Calculations on a surface Ti atom (bonded to 5 N, and to N of the adsorbate; level with the adsorbate-free surface's top heavy atom; one of 3 alike) beside the adsorbed product of the step W(NtBu)2(NMe2)2 → W(NtBu)2(NMe2)* + NMe2* on clean TiN(100) (surface coverage 0.86 nm⁻²) with r2SCAN on r2SCAN+rVV10 geometries (remark: the product may have lower forms) yield a Bader effective charge of titanium in the ground state of 1.87 e, a net Bader charge of the core-ionized titanium atom, core-hole charge included of 1.50 e and an initial-state ΔBE(Ti 2p3/2) range across like atoms (max − min) of 0.30 eV.

Calculations on Ti migration by the vacancy mechanism in Au (Fm-3m) (on Au's site, paired with a vacancy of Au) with r2SCAN meta-GGA yield a Bader atomic charge of titanium in the transition-state configuration of 1.53 e, a m_Ti at the TS of 1.23 μ_B, a transition-state relaxation volume of -4.2 Å^3 and a d_min(Ti-Au) at the TS of 2.65 Å.